Simulation summary

When rhombohedral K₇Nb(SO₄)₆ in No. 148 is calculated with r2SCAN, the S NQCC (absolute value) is 10.2 MHz and the maximum sulfur nuclear quadrupole resonance (NQR) frequency is 5.11 MHz.

We ran r2SCAN on Sr2Pd2Ag in Immm and found that its Pd NQCC (absolute value) is 194 MHz, its maximum palladium nuclear quadrupole resonance (NQR) frequency is 53.6 MHz, its V_zz(Ag) is -10.9 ×10²¹ V/m² and its Ag quadrupolar asymmetry parameter η_Q is 0.91.